Y3Co7Si2 [C2/m]
functional: PBEsol
remark: doubtful: it relaxed to a cell whose proportions differ from the given one's by over 8%
DOS within ~0.4 eV of E_F: 0.996 states/eV per atom
spin polarization near the Fermi level: -21.82 %
maximum atom-resolved spin moment: 1.142 μ_B

In4GaAl2As7 [Cm], neutral As vacancy defect (site 4 of 7), 42-atom cell
functional: HSE06
theoretical electronic gap between occupied and empty levels: 0.000 eV

CdZn5SSe5 [P3m1], substitutional Ga on the Zn site (site 1 of 5), 1 in 15
functional: HSE06
remark: doubtful: it includes the strain energy of another functional's geometry
substitutional energy: 1.65 eV

WSe2, substitutional Sb on the W site in a sheet, 1 in 12
functional: r2SCAN
WF: 5.06 eV

Sr2CoWO6 [I4/m]
functional: HSE06
remark: not the ground state
net spin moment: 0.30 μB per atom

La4PdPt3Ge4N4 [I-42m]
functional: PBEsol
theoretical band gap E_g: 0.00 eV

ScBiO4 [P2/c], (001) surface, 8.0 Å film
functional: HISS
electron affinity: 5.77 eV

Au5Ga2Sn2 [P-1]
functional: PBEsol
DOS within ~0.4 eV of E_F: 0.330 states/eV per atom
isotropic shear modulus μ (Hill approximation): 23.65 GPa
VRH Young's modulus: 65.67 GPa
ν_H: 0.388
polycrystalline longitudinal elastic wave velocity v_l: 3.184 km s⁻¹
v_t (polycrystal): 1.361 km s⁻¹